{"formula": "amorphous InGaZnO4 generated with a cooling rate of 270 K/ps", "case": "O atom (bonded to 2 Ga and 1 Zn at 1.84 to 1.92 Å), melt-quench model no. 7, without defects", "xc": "HSE06 on r²SCAN geometries", "remark": "such values missed their lab check; a learned potential made the glass; the sign means little, as η is near 1", "quadrupole coupling C_Q of ¹⁷O [MHz]": 4.63}
{"formula": "RuAl (CsCl prototype), Σ3 (112)[1-10] symmetric tilt grain boundary, Cu on Al site", "case": "one impurity atom per 0.87 nm²", "xc": "PBEsol", "remark": "not checked against measurements; a lower, rearranged form isn't counted", "segregation energy from a substitutional site in bulk RuAl (negative if bound) (most stable site) [eV]": -0.33}
{"formula": "2H-tungsten disulfide", "case": "P_S, at the chemical-potential limit giving the lowest formation energy, Δμ(P) = -0.39 eV, Δμ(S) = -1.13 eV (elemental references)", "xc": "r²SCAN+rVV10 with HSE06 band edges", "remark": "not checked against measurements", "formation energy with Fermi level at valence band top (charge -1) [eV]": 1.28, "formation energy with Fermi level in mid gap [eV]": 0.49}
{"formula": "non-crystalline HfO2 with 6.7 surface OH groups per square nanometer", "case": "reaction Si(nPr)(OMe)3 → Si(nPr)(OMe)2* + OMe* (with further changes of bonds; Si(nPr)(OMe)3 = trimethoxy(propyl)silane), surface cell area 1.19 nm²", "xc": "r²SCAN+rVV10", "remark": "one patch of a glass that a learned potential made; other bonds change too", "length of the new Si-O bond in the product [Å]": 1.61, "length of the new O-Hf bond in the product [Å]": 2.32}
{"formula": "amorphous phase of In-Ga-Zn-O with 5:1:3 cation stoichiometry", "case": "Zn atom (bonded to 4 O; 2.94 Å from the defect) at interstitial H (charge -1; as H on metal; nearest metals Zn at 1.7 Å, Ga at 1.7 Å, Zn at 2.8 Å, Zn at 2.9 Å and Ga at 3.1 Å)", "xc": "LAK on r²SCAN geometries", "remark": "such values missed their lab check; a learned potential made the glass; usually not the lowest form at this charge; includes a lasting rearrangement of the glass", "quadrupole coupling C_Q of ⁶⁷Zn [MHz]": -23.2}
{"formula": "gas-phase dissociative ionization e⁻ + Mo(dmae)2 → Mo(dmae) + dmae⁺ (rearranged) + 2 e⁻", "case": "dmae: 2-dimethylaminoethoxo", "xc": "B2GP-PLYP-D3(BJ)//ωB97X-D3(BJ)", "remark": "not checked against measurements; a ground state's spin is unsure", "thermochemical threshold energy at 0 K [eV]": 10.12}
{"formula": "gaseous AuI⁻", "case": "doublet, anion of: gold monoiodide", "xc": "ωB97X-D3(BJ)", "Au-I distance [Å]": 2.657}
{"formula": "β-silicon nitride", "case": "Mg_Si, q = 0, point group Cs", "xc": "RPBE at r²SCAN's lattice", "mean distance from Mg to 4 N neighbours (for the defect's Mg) [Å]": 1.941}
{"formula": "Al(N(CH3)2)3F/γ-TiAl(110) (Al-terminated)", "xc": "r²SCAN+rVV10//rev-vdW-DF2", "remark": "the same calculation in rev-vdW-DF2 missed its lab check; the slab's lower magnetic state isn't used", "formation energy (against Al(s), CH4(g), NH3(g), HF(g) and H2(g)) [eV]": 1.06}
{"formula": "non-crystalline SiO2 with 4.1 surface OH groups per square nanometer", "case": "reaction O-[C3H9Si]* + CoCp2 → O-Co(C5H5)* + [C3H9Si]C5H5 (CoCp2 = bis(cyclopentadienyl)cobalt) at a full inhibitor layer of (dimethylamino)trimethylsilane (bound by SiMe3(NMe2) + H* → SiC3H9* + C2H7N; 2.8 per nm²), less one molecule per cell,, surface cell area 1.45 nm²", "xc": "optB88-vdW//r²SCAN+rVV10", "remark": "not checked against measurements; a structure isn't fully relaxed; from a constrained structure, not a true saddle; one patch of a glass that a learned potential made; the slab has a lower form", "transition-state energy (relative to the separated reactants) [eV]": 2.25, "activation barrier (from the adsorbed state) [eV]": 3.19}
{"formula": "(2×1) dimer reconstruction of silicon (100) bearing one chemisorbed hydrogen atom on each dimer atom", "case": "reaction Si-H* + SiH4 → Si-SiH3* + H2 (ligand exchange on a hydrogen-ended surface), cell area 1.18 nm²", "xc": "rev-vdW-DF2//r²SCAN+rVV10", "remark": "not checked against measurements", "activation barrier (from the adsorbed state) [eV]": 2.41, "transition-state energy (relative to the separated reactants) [eV]": 2.19, "reverse barrier (from the adsorbed products) [eV]": 2.46, "overall barrier (largest rise from any state to a later one, desorption included) [eV]": 2.41}
{"formula": "bond cleavage in gaseous TeF3⁻ yielding TeF2⁻ and a neutral F atom", "xc": "ωB97M-V//ωB97X-D3(BJ)", "remark": "not checked against measurements", "dissociation energy at 0 K [eV]": 3.98}